With B3LYP-D4/C-PCM with 12 explicit outer waters, we obtain for [RhCl₄(H₂O)₂]⁻(aq) (octahedral, singlet) a mean bond length from Rh to Cl of 2.374 Å, a mean bond length from Rh to water of 2.104 Å, a number of hydrogen bonds donated to the outer waters of 4 and a number of hydrogen bonds accepted from the outer waters of 7.